Simulation summary

When Sc2ZrPd3 in Immm, no. 71 is calculated with DFT (r2SCAN), the lattice constant a is 3.411 Å, the lattice constant b is 4.376 Å, the lattice constant c is 15.11 Å, the density is 7.368 g/cm³, the mean distance to the nearest neighbour is 2.743 Å and the mean distance from Pd to its 9 nearest neighbours is 2.878 Å.
We ran DFT (r2SCAN) on InGaN2 in R3m, no. 160 and found that its lattice constant a is 3.360 Å, its lattice constant c is 16.59 Å, its density is 6.531 g/cm³, its mean distance to the nearest neighbour is 1.997 Å, its shortest distance from Ga to its first shell of neighbours is 1.923 Å and its longest distance from Ga to its first shell of neighbours is 2.030 Å.